DFT results

[r²SCAN] ZrCoBe (Pnma, orthorhombic): magnetic moment per atom = 0.00 μB per atom
[r²SCAN] rocksalt hafnium monoboride (Fm-3m, cubic): magnetic moment per atom = 0.00 μB per atom
[r2SCAN+rVV10] TaNi2Rh (Amm2, orthorhombic): magnetic moment per atom = 0.00 μB per atom
[r2SCAN+rVV10] La4SiO2 (Cmcm, orthorhombic) (remark: the magnetic order is undecided): magnetic moment per atom = 0.12 μB per atom
[r2SCANh] Sr6Nb2O11 (P1): magnetic moment per atom = 0.00 μB per atom
[HSEsol] PbTi2O6 (C2/m, monoclinic): magnetic moment per atom = 0.00 μB per atom
[r2SCAN+rVV10] K3V5O14 (P31m): magnetic moment per atom = 0.00 μB per atom
[HSE] farringtonite magnesium phosphate (P21/c, monoclinic): magnetic moment per atom = 0.00 μB per atom
[r²SCAN] aluminum niobate (AlNbO4) (P2/c, monoclinic): magnetic moment per atom = 0.00 μB per atom
[HSE] GeSb2O5 (Cmc21, orthorhombic): magnetic moment per atom = 0.00 μB per atom
[r²SCAN] GdV2O4 (I41/amd) (remark: the magnetic order is undecided): magnetic moment per atom = 0.00 μB per atom
[r2SCAN+rVV10] Sc3Rh7P4 (C2/m, monoclinic): magnetic moment per atom = 0.00 μB per atom
[optB86b-vdW] TaWSe4 (P-6m2, hexagonal): magnetic moment per atom = 0.00 μB per atom
[r²SCAN] Li3Au13 (Im-3m, cubic): magnetic moment per atom = 0.00 μB per atom
[HSE] Cu2HgGeTeSe3 (Cm, monoclinic): magnetic moment per atom = 0.00 μB per atom
[r²SCAN] BaCaAlF7 (P2/c): magnetic moment per atom = 0.00 μB per atom
[r²SCAN] GdFeO3-type TbGaO3 (remark: 4f moments left out): magnetic moment per atom = 0.00 μB per atom
[r2SCAN+rVV10] MgGa2PbAs4 (I-42m, tetragonal): magnetic moment per atom = 0.00 μB per atom
[r2SCANh] tetragonal spinel copper chromite: magnetic moment per atom = 0.00 μB per atom; vs experimental value: saturation moment per atom 0.071 μB (tetragonally distorted normal spinel)
[r2SCAN+rVV10] Ag3BiSe4 (C2/m, monoclinic): magnetic moment per atom = 0.00 μB per atom
[r2SCAN+U] Sr2FeSbO6 (P21/c, monoclinic): magnetic moment per atom = 0.00 μB per atom
[r²SCAN] Tl3Pb (P63/mmc, hexagonal): magnetic moment per atom = 0.00 μB per atom
[r²SCAN] Ti4CN3 (I4/mmm): magnetic moment per atom = 0.00 μB per atom
[r²SCAN] LaFeTeO6 (P-31c, trigonal): magnetic moment per atom = 0.00 μB per atom
[HSE] La6Sn3N2 (I4/mmm): magnetic moment per atom = 0.00 μB per atom
[r²SCAN] La5Pb3Se (P63/mcm, hexagonal): magnetic moment per atom = 0.11 μB per atom
[r²SCAN] CsCl-type HfOs: magnetic moment per atom = 0.00 μB per atom
[r²SCAN] InHf2ZrN2 (P63/mmc): magnetic moment per atom = 0.00 μB per atom
[r²SCAN] Hf2ZrN (Immm, orthorhombic): magnetic moment per atom = 0.00 μB per atom
[HSE] Ga4TiO8 (C2/m, monoclinic): magnetic moment per atom = 0.00 μB per atom
[r²SCAN] CdGa10O16 (R3m, rhombohedral): magnetic moment per atom = 0.00 μB per atom
[r2SCAN+rVV10] LiTa2Se4 (P-3m1): magnetic moment per atom = 0.00 μB per atom